ωB97M-V//r2SCAN+rVV10 run on adsorbed Si2Cl6 on a hydroxylated wurtzite ZnO(10-10) slab with 3.0 terminal OH, 3.0 bridging OH and 3.0 H2O per square nanometre, adsorbed as the whole molecule, 0.75 per square nanometre (remark: not checked against measurements; at best metastable, as a reacted form is lower in r2SCAN+rVV10; a bond of the surface opens) finished: adsorption energy (negative if bound) = -1.39 eV
r2SCAN run on amorphous InGaZnO4, Ga atom (bonded to 4 O; to 5 O without the defect; 2.51 Å from the defect) at an O vacancy (charge 0; the missing O was bonded to 3 In and 1 Ga; nearest metals In at 1.9 Å, In at 2.0 Å, In at 2.5 Å, Ga at 2.5 Å and Ga at 2.9 Å) (remark: not checked against measurements; a learned potential made the glass; with the core hole its sign may differ) finished: Ga 1s XPS binding energy shift (initial-state approximation) referenced to the mean of all Ga sites in the defect-free film = 0.03 eV, initial-state contribution to the Ga 1s binding energy shift, referenced to the same atom with no defect present = 0.12 eV
rev-vdW-DF2//r2SCAN+rVV10 run on α-cristobalite SiO2(101) with 4.9 single silanols per nm², reaction O-H* + B2H6 → O-B2H5* + H2 (first ligand exchange), 1.63 nm² cell (remark: not checked against measurements; other bonds change too) finished: reaction energy with both reactants and products at infinite separation = -0.01 eV, reaction energy to the adsorbed product state, referenced to the separated reactants, before desorption = -0.03 eV, desorption energy of the gas-phase product = 0.02 eV
HSE06 run on β-Si3N4, vacancy–C defect pair (VN–CSi), minimum-energy configuration at every charge state (remark: the supercell may bias an open shell's anisotropy; not checked against measurements) finished: minimum principal component of the elastic dipole tensor for q = 0 (positive = expansive) = -24.8 eV, intermediate principal elastic dipole component, charge 0 (sign convention: positive = expansive) = -22.9 eV, highest principal component of the elastic dipole tensor, P_max (charge state 0, positive for expansion of the host) = -1.7 eV
HISS run on near-interface oxygen vacancy in a-SiO2/a-InGaZnO4, distance to interface 1 = 4.2 Å, in a-InGaZnO4, neighbors 1 × Ga, 2 × In, E_F − E_VBM(a-InGaZnO4) = 0, μ from the O2 molecule (remark: one site in one model; not converged with the cell's size; not checked against measurements) finished: defect formation energy E_f for q = 0 = 3.40 eV
LAK on r2SCAN geometries run on amorphous In-Zn-O with In:Zn = 1:3, O atom (of a hydroxyl; neighbours Zn at 1.98 Å (which has 3 O), In at 2.18 Å (5 O), Zn at 2.21 Å (5 O); H at 1.012 Å; 1.01 Å from the defect) at an O vacancy holding two H (charge +2; as one H on metal and a hydroxyl; the missing O was bonded to 1 In and 3 Zn; nearest metals Zn at 1.9 Å, Zn at 1.9 Å, In at 2.4 Å, Zn at 2.5 Å and Zn at 3.0 Å) (remark: such values missed their lab check; a learned potential made the glass) finished: ¹⁷O QCC (C_Q) = -4.33 MHz, quadrupole asymmetry parameter η = 0.50
RPBE run on Co cluster with 3 atoms on Co(0001), most stable configuration found, no reaction with the surface (remark: the same calculation in r2SCAN+rVV10 missed its lab check) finished: energy gain per atom on clustering of isolated adatoms (positive if clustering is favorable) = 0.24 eV, single-atom removal energy, referenced to an isolated adatom on the surface = 0.55 eV, formation energy per metal atom (reference: bulk metal) = 0.76 eV, cluster binding energy per atom with respect to atoms in vacuum (> 0 if bound) = 3.59 eV
r2SCAN run on beta-Ga2O3, Si–C defect pair (SiGa–CO), charge -1, on the O site with 4 Ga at 1.87 to 2.07 Å and the Ga site with 4 O at 1.84 to 1.87 Å, atom: Ga with 1 C at 1.95 Å and 5 O at 1.97 to 2.24 Å, 2.0 Å from the defect finished: ground-state Bader charge of Ga = 1.80 e, change in Ga Bader charge relative to the perfect crystal = -0.20 e